ErAgTe2 (P3m1): theory against experiment

Density: calculated: optB86b-vdW 7.12 g/cm³; HSE06 6.97 g/cm³; r²SCAN+rVV10 7.12 g/cm³; r2SCAN 7.01 g/cm³ | expt.: 7.8 g/cm³ (trigonal, CuScS2 type, single crystal, X-ray)